Task: estimate the ωB97X-D3(BJ) result for gaseous HfCpH (name: (cyclopentadienyl)hydridohafnium) (remark: a ground state's spin is unsure; a structure keeps a stray imaginary mode).
Answer: Hirshfeld charge of the hafnium atom 0.38 e, Hirshfeld partial charge on the cyclopentadienyl (Cp) ligand -0.15 e and Hirshfeld charge q of the H atom bonded only to the central Hf -0.23 e

Task: estimate the harmonic transition-state theory on optB88-vdW//rev-vdW-DF2 result for the reaction NbCl2* → NbCl* + Cl* on Si-terminated NbSi2(10-12) (remark: the same calculation in rev-vdW-DF2 missed its lab check on barriers; the surface itself rearranges; the saddle has no imaginary mode on a rigid slab).
Answer: log10(k_f/s⁻¹) at 200 °C 10.2, log10(k_f/s⁻¹) at 300 °C 10.7 and log10(k_f/s⁻¹) at 400 °C 11.2

Q: What does transition-state theory on r2SCAN+rVV10 give for the reaction [C8H17S]* + Mo(CO)6 → [C8H17S]Mo(CO)5* + CO at a full inhibitor layer of 1-octanethiol (bound by OctSH → C8H17S* + ½ H2; 5.9 per nm²), less one molecule per cell, on clean Mo(110) (1.54 nm² slab cell, gas phase at 10 Pa) (remark: not checked against measurements; a structure isn't fully relaxed; from a constrained structure, not a true saddle; the reference layer relaxed to a lower form; with estimated vibrations)?
A: The Arrhenius parameter E_a for the rate constant from the adsorbed state at 250 °C is 2.83 eV, the log10 of the pre-exponential factor for the reaction from the adsorbed state in s⁻¹ at 250 °C is 9.0, the log10 of the forward rate constant from the adsorbed state (s⁻¹) at 250 °C is -18.3 and the log10 of the reaction probability per surface collision at 250 °C is -31.6.

Q: What does PBE0-D3(BJ) on r2SCAN+rVV10 geometries give for one Xe atom in OSG (SiCOH) with one methyl group per three Si atoms (modeled as Si30C10O55H30) (at the bottleneck of one simulation cell, centered 2.05 Å from the nearest atom of the unperturbed glass, shortest guest–host contact Xe···H 2.82 Å) (remark: not checked against measurements; the glass is a bond-switching model)?
A: The activation energy of permeability (peak of the lowest-barrier path across the glass, gas-phase reference) is 0.74 eV and the energy barrier for diffusion along the easiest path through the glass (highest point minus lowest-energy site) is 1.02 eV.

Task: estimate the DFT-r2SCAN result for the 90° partial dislocation of Shockley type in ZnSe (F-43m) (Burgers vector 1/6⟨112⟩, line along ⟨110⟩, glide plane (111), core structure: glide set, unreconstructed, dipole array with cores 19 Å apart) (remark: the same calculation in HSE06 missed its lab check).
Answer: highest occupied level relative to the bulk VBM, over both cores (bulk band gap 1.88 eV) 1.35 eV and lowest unoccupied state above the bulk valence band maximum, over both dislocation cores, for a bulk band gap of 1.88 eV 1.60 eV

Task: estimate the DFT-r2SCAN result for a nitrogen–hydrogen defect pair (N(Ge)–H(i)) in Ge-I (at the measured lattice, charge 0, C3v symmetry, atom: the defect's N, with 1 H and 3 Ge as neighbours).
Answer: on-site force constant along the stiffest axis (all other atoms fixed) 33.2 eV/Å², second-largest eigenvalue of the single-atom Hessian (all other atoms frozen) 9.03 eV/Å² and lowest eigenvalue of the single-atom Hessian (all other atoms frozen) 9.00 eV/Å²

Task: estimate the r2SCAN ΔSCF on r2SCAN+rVV10 geometries result for a surface Si atom (bonded to 3 O, and to O of the adsorbate; 3.0 Å below the adsorbate-free surface's top heavy atom) beside reacted butanal (inserted into a surface Si-O bond) on dried amorphous SiO2, with strained, exposed Si and 1.4 free OH per nm² (coverage 0.69 per nm²) (remark: its lab check passed, but had no case like this; one small patch, and a learned potential made the glass; the surface is metastable, as it has a lower form; other products may be lower).
Answer: Si 2p3/2 XPS peak position on a binding-energy scale zeroed at the adsorbate-free surface's vacuum level and calibrated with one measured line 108.75 eV, binding energy offset of the silicon 2p3/2 photoemission peak from the substrate's own peak -0.06 eV, ΔBE_initial(Si 2p3/2) vs. substrate peak -0.06 eV and Si 2p3/2 core-level shift from the substrate line (final-state part only) 0.00 eV

Q: What does r2SCAN ΔSCF on r2SCAN+rVV10 geometries give for an N atom (bonded to 2 H and N, and to Al of the surface) of intact adsorbed N2H4 on bare NiAl(110) surface (1.08 nm⁻² coverage) (remark: its lab check passed, but had no case like this)?
A: The N 1s core-level binding energy relative to E_F (calibrated against one experimental peak) is 400.88 eV.

Task: estimate the HSE06 at r2SCAN's lattice result for a hydrogen–oxygen defect pair (H(i)–O(i)) in ordered Hf0.5Zr0.5O2 (Pc) (polar orthorhombic phase, Hf and Zr in alternate (001) planes, charge -3, C1 symmetry, local vibrational mode: the 2nd highest of 4).
Answer: harmonic frequency calculated in the 96-atom host supercell with one k-point 1260 cm⁻¹

Q: What does a collision-limit estimate on r2SCAN-D4//PBE0-D3(BJ) with Lindemann falloff give for the gas-phase reaction NH2CH2CH2NH2 → 2 CH2NH2 (remark: not checked against measurements)?
A: The common logarithm of an upper bound to k in s⁻¹ at 300 °C, N2 bath gas at 100 Pa is -6.4.

Q: What does r2SCAN+rVV10//rev-vdW-DF2 give for SiH2Cl2(ads) → SiHCl2(ads) + H(ads) on CoSi(100) with mixed Co/Si termination (remark: the same calculation in rev-vdW-DF2 missed its lab check; it probably has a faster way to split; the slab's lower magnetic state isn't used)?
A: The transition-state energy relative to the adsorbed reactant is 0.34 eV and the saddle-point energy with respect to the gaseous reactant is -1.54 eV.

Task: estimate the PBE0-D3(BJ)//ωB97X-D3(BJ) result for the splitting of a free GeH3(NiPr2) molecule into neutral GeH2(NiPr2) and H fragments (remark: not checked against measurements).
Answer: bond dissociation energy at 0 K 3.17 eV

Task: estimate the DFT-HSE06 result for a vacancy of Al in zinc-blende AlAs (F-43m) (in its lowest form at each charge) (remark: the spin is unsure; not checked against measurements).
Answer: V_rel (q = 0) -5.0 Å^3, formation energy sensitivity to equibiaxial tensile strain in the (001) plane for the defect with charge 0, ∂E_form/∂ε 25 meV/% and formation energy change per unit tensile strain under [110] uniaxial stress, defect charge 0 12 meV/%

Q: What does HSE06 (relaxed in HSE06) give for H interstitial in amorphous Ga2O3 (model 6 (180 atoms/cell), Fermi level at E_C, reservoir ½H2) (remark: a learned potential made the glass; not checked against measurements)?
A: The E_form (q = +1, most stable site) is -0.47 eV and the E_form at the most stable site (q = -1, hydride only for q = -1) is 0.25 eV.

Q: What does DFT-HSE06 give for titanium incorporated on the zirconium sublattice (Ti(Zr)) in monoclinic ZrO2 (P21/c) (most stable configuration of each charge state) (remark: the supercell may bias an open shell's anisotropy; not checked against measurements)?
A: The P_min (q = -1, E_F at VBM), lowest principal value of the elastic dipole tensor P_ij (P > 0 for expansion) is -5.6 eV, the middle eigenvalue of the elastic dipole tensor, charge state -1, E_F at the valence band maximum (positive for lattice expansion) is -4.6 eV and the most positive principal value of the elastic dipole tensor for charge state -1, Fermi level pinned at the VBM (positive for an expansive defect) is -0.2 eV.

Task: estimate the r2SCAN on HSE06 geometries result for C on Al's site next to a vacancy of Al in α-Al2O3 (R-3c) (charge -1, spin 1/2, about C1 symmetry, nucleus: Al with 6 O at 1.83 to 1.98 Å, 1.93 Å from the atom with the most spin) (remark: the isotropic part lacks core polarization).
Answer: ²⁷Al Fermi contact coupling A_iso -15.5 MHz and axial part b of the aluminum-27 hyperfine interaction (A∥ = A_iso + 2b) 1.11 MHz